r²SCAN+rVV10 gives a top Zr atom (originally bonded to 6 F) carrying 4 NMe2 (the surface has 4 F fewer) on amorphous ZrF4 (1.39 nm² cell) (remark: a state may be metastable; one site of one small amorphous model) a net Bader charge on the Zr atom of 2.38 e, a total net charge on the ligands (Bader) of -2.02 e, an outward displacement Δz of the zirconium atom of 1.85 angstrom, a smallest bond length linking the zirconium atom to the surface of 2.34 angstrom and a residual coordination number of the Zr atom to the surface of 1.
r²SCAN+rVV10 predicts that the added Zr atom (originally bonded to 6 F) carrying 2 HCOO (the surface has 2 F fewer) on β-ZrF4(100) with one added ZrF4 unit (1.54 nm² cell) has a net Bader charge on the Zr atom of 2.87 e, a total net charge on the ligands (Bader) of -1.28 e, an outward displacement Δz of the zirconium atom of -0.06 angstrom, a smallest bond length linking the zirconium atom to the surface of 2.07 angstrom and a residual coordination number of the Zr atom to the surface of 4.